First-principles data

## Fe2Co3, slab cut parallel to the (0001) plane, slab thickness ca. 10 Å, Miller indices {111} in the underlying cubic lattice, Ni substitution at the outermost Fe positions
BEEF-vdW results
work function: 5.1 eV

## Sc2Se2Te in Immm, Bi substituting for Te, 1 in 9
r2SCAN+rVV10 results
net spin moment of the cell: 1 μB
largest spin moment on one atom: 0.390 μB

## monoclinic KRuOCl4 in C2/m
DFT (LDA) results
magnetic moment: 0.0 μB per atom

## rhombohedral Sr4N2HBr in R-3m, C-for-N substitution, on 1 of 8 sublattice sites
SevenNet-0 (machine-learned potential) results
substitution energy: 3.1 eV

## TiCoSi in P-62m, Mg substituting for Co, 1 in 9
DFT (LDA) results
remark: doubtful: it includes the strain energy of another functional's geometry
substitution energy: 2.0 eV

## orthorhombic Ga7AsSb6 in Imm2, neutral Sb-on-Ga antisite defect (site 2 of 4), 28-atom supercell, referenced to the pure elements
DFT-PBEsol results
formation energy: 1.7 eV

## zinc-blende CdS in F-43m, Sb-for-Cd substitution, on 1 of 16 sublattice sites
PET-OMAD-S (machine-learned potential) results
substitution energy: 2.1 eV

## YTi2Co2 in I4/mmm, Fe substituting for Co, 1 in 10
DFT-r2SCAN results
lattice constant a: 4.124 Å
lattice constant c: 9.846 Å
mean distance from the doped site to its 5 nearest neighbours: 2.417 Å
change in volume per atom: 0.043 %

## (101) tetragonal Ta4VMn5 surface in P4/mmm, 5.9 Å thick film
DFT-HSE06 results
calculated band gap: 0.0 eV

## MnCu2Al Heusler alloy in Fm-3m, (110) surface, 8.3 Å film
DFT (LDA) results
density of states within about 0.2 eV of the Fermi level: 0.489 states/eV per atom
largest spin moment on one atom: 4.161 μB

## orthorhombic ordered BaAg2Sb0.5As1.5 in C222, Ge-for-As substitution (5-fold site), on 1 of 9 sublattice sites
N12 results
density of states within about 0.4 eV of the Fermi level: 0.341 states/eV per atom

## (110) cubic Au2Al surface in Fm-3m, 17.0 Å thick film
DFT-r2SCAN results
calculated band gap: 0.0 eV
measured: bulk Au2Al (phase not stated): band gap 0 eV (metallic, no gap)

## Cs2Ga2As2O, (110) film, about 8 Å thick (on the ordered crystal's own axes)
HISS results
electron affinity: 1.4 eV

## (11-20) rhombohedral Cs3GaF6 surface in R-3, 6.7 Å thick film
DFT-HSE06 results
electron affinity: 1.2 eV

## Pt3Cu in P4/mmm, (110) surface, 5.8 Å film
DFT-HSE06 results
density of states within about 0.2 eV of the Fermi level: 0.614 states/eV per atom

## Y5Sc4In4 in P-1
DFT-HSE06 results
density of states within about 0.4 eV of the Fermi level: 0.677 states/eV per atom